formula  symmetry  theory  formation enthalpy [eV atom⁻¹]
tetragonal AlInZnS₄  I-4  r2SCAN meta-GGA  -1.01